Simulation summary

compound; theory; calculated band gap [eV]; observed
wurtzite-stannite Ag2ZnGeS4; HSE06; 1.90; Ag2ZnGeS4 (phase not stated): band gap = 2.5 eV (powder)